## monoclinic Ti$_{2}$Ni$_{2}$GeSi (P2$_{1}$/m), (010) surface plane, 7.3 Å thick layer
r²SCAN+rVV10 results
DOS within ~0.2 eV of E$_{F}$: 0.902 states/eV per atom

## W3GeSi5 (Cm)
GGA-PBEsol results
remark: doubtful
DOS within ~0.2 eV of E$_{F}$: 0.102 states/eV per atom

## hexagonal HfMnGe (P$\bar{6}$2m), (10$\bar{1}$0) surface plane, 17.0 Å thick layer
r²SCAN results
DOS within ~0.2 eV of E$_{F}$: 0.482 states/eV per atom
degree of spin polarisation around E$_{F}$: 12.18 %
largest atomic spin magnetic moment: 3.364 Bohr magnetons

## PtPdSi2 (P21/m), (010) surface, 5.4 Å film
GGA-PBE results
DOS within ~0.2 eV of E$_{F}$: 0.430 states/eV per atom

## Pd (Fm-3m), (111) surface, 6.8 Å film
GGA-PBEsol results
DOS within ~0.2 eV of E$_{F}$: 2.533 states/eV per atom

## trigonal AgNiSn$_{2}$ (P$\bar{3}$m1), (10$\bar{1}$0) surface plane, 14.3 Å thick layer
GGA-PBE results
remark: doubtful: the k-mesh, or the interpolation on it, may be too coarse
DOS within ~0.2 eV of E$_{F}$: 0.558 states/eV per atom

## NiSi, thin (001)-oriented layer, ~11 Å thick, outermost Si replaced by Al
GGA-PBEsol results
DOS within ~0.2 eV of E$_{F}$: 0.359 states/eV per atom

## orthorhombic WMoN$_{2}$ (Pnnm), (100) surface plane, 9.9 Å thick layer
GGA-PBE results
DOS within ~0.2 eV of E$_{F}$: 0.455 states/eV per atom

## tetragonal CoCu$_{3}$ (P4/mmm), (110) surface plane, 3.5 Å thick layer
GGA-PBEsol results
DOS within ~0.2 eV of E$_{F}$: 0.666 states/eV per atom
degree of spin polarisation around E$_{F}$: -41.32 %
largest atomic spin magnetic moment: 1.787 Bohr magnetons

## orthorhombic CrB, (001) surface plane, 10.1 Å thick layer
GGA-PBEsol results
DOS within ~0.2 eV of E$_{F}$: 0.726 states/eV per atom
degree of spin polarisation around E$_{F}$: 5.83 %

## L10 PdPt (P4/mmm), (101) surface plane, 13.5 Å thick layer
GGA-PBEsol results
DOS within ~0.2 eV of E$_{F}$: 1.934 states/eV per atom

## rhombohedral HfNbCN (R3m), (11$\bar{2}$0) surface plane, 9.5 Å thick layer
GGA-PBEsol results
remark: doubtful
DOS within ~0.2 eV of E$_{F}$: 0.284 states/eV per atom

## orthorhombic PdNiGeSi (Pmn2$_{1}$), (100) surface plane, 10.0 Å thick layer
r²SCAN results
DOS within ~0.2 eV of E$_{F}$: 0.356 states/eV per atom

## MoReS2Se2 (Cm), sheet, 1 layer
rev-vdW-DF2 results
DOS within ~0.2 eV of E$_{F}$: 0.479 states/eV per atom

## K (Im-3m), (001) surface, 13.0 Å film
GGA-PBEsol results
remark: doubtful: the k-mesh, or the interpolation on it, may be too coarse
DOS within ~0.2 eV of E$_{F}$: 0.821 states/eV per atom

## rhombohedral AuCu$_{3}$ (R$\bar{3}$m), (11$\bar{2}$0) surface plane, 5.4 Å thick layer
GGA-PBE results
remark: doubtful: the k-mesh, or the interpolation on it, may be too coarse
DOS within ~0.2 eV of E$_{F}$: 0.334 states/eV per atom

## trigonal PtZnSn$_{2}$ (P$\bar{3}$m1)
GGA-PBEsol results
DOS within ~0.2 eV of E$_{F}$: 0.409 states/eV per atom
mean Fermi speed: 8.730 10⁵ m/s

## TiSi, thin (001)-oriented layer, thickness: approx. 10 Å
GGA-PBE results
DOS within ~0.2 eV of E$_{F}$: 0.821 states/eV per atom

## trigonal PtSb$_{2}$ (P$\bar{3}$m1), (11$\bar{2}$0) surface plane, 9.8 Å thick layer
GGA-PBE results
DOS within ~0.2 eV of E$_{F}$: 0.599 states/eV per atom

## WMo, thin (001)-oriented layer, roughly 13 Å in thickness, a {110} face of the cubic parent, outermost molybdenum substituted with niobium
PBEsol+SOC results
remark: doubtful: the average over energy may be far from the value at the Fermi level itself, and can even change the other way
DOS within ~0.2 eV of E$_{F}$: 0.717 states/eV per atom

## trigonal TaNI (P3m1), 2D form, 1L
GGA-PBEsol results
DOS within ~0.2 eV of E$_{F}$: 0.572 states/eV per atom

## hexagonal HfZr$_{2}$NbN$_{4}$ (P$\bar{6}$m2), (11$\bar{2}$0) surface plane, 6.2 Å thick layer
GGA-PBE results
DOS within ~0.2 eV of E$_{F}$: 0.537 states/eV per atom

## cubic LaBi$_{3}$ (Pm$\bar{3}$m), (111) surface plane, 5.8 Å thick layer
vdW-DF2 results
DOS within ~0.2 eV of E$_{F}$: 1.041 states/eV per atom

## orthorhombic TaW (Cmmm), (100) surface plane, 6.4 Å thick layer
LDA results
DOS within ~0.2 eV of E$_{F}$: 1.568 states/eV per atom

## 1T-NbSe$_{2}$, 2D form, 3 layers thick
PBE+D3(BJ) results
DOS within ~0.2 eV of E$_{F}$: 0.556 states/eV per atom

## tetragonal SnSb (I$\bar{4}$m2), (100) surface plane, 15.1 Å thick layer
optB88-vdW results
DOS within ~0.2 eV of E$_{F}$: 0.528 states/eV per atom

## C54 TiSi$_{2}$
SCAN results
DOS within ~0.2 eV of E$_{F}$: 0.341 states/eV per atom

## CaC2 (Cmcm), (001) surface, 11.9 Å film
GGA-PBEsol results
DOS within ~0.2 eV of E$_{F}$: 0.241 states/eV per atom

## WZrSi$_{2}$, thin (010)-oriented layer, approximately 10 Å thick, indexed in the ordered unit cell, with V on the outermost Zr sites
r²SCAN results
DOS within ~0.2 eV of E$_{F}$: 0.497 states/eV per atom
degree of spin polarisation around E$_{F}$: 10.78 %
largest atomic spin magnetic moment: 2.400 Bohr magnetons

## Fe2Si (I4/mmm), (001) surface, 4.4 Å film
GGA-PBEsol results
DOS within ~0.2 eV of E$_{F}$: 1.100 states/eV per atom
degree of spin polarisation around E$_{F}$: -46.70 %
largest atomic spin magnetic moment: 2.023 Bohr magnetons

## tetragonal In$_{5}$P$_{3}$Bi$_{2}$ (I$\bar{4}$m2), (100) surface plane, 6.6 Å thick layer
revPBE results
DOS within ~0.2 eV of E$_{F}$: 0.158 states/eV per atom

## Pb3C2Ge (P3m1)
GGA-PBE results
DOS within ~0.2 eV of E$_{F}$: 0.231 states/eV per atom